We ran rVV10 on C6H12Se2 (P-1) (at 0.5 GPa) and found that its computed E_gap is 1.57 eV.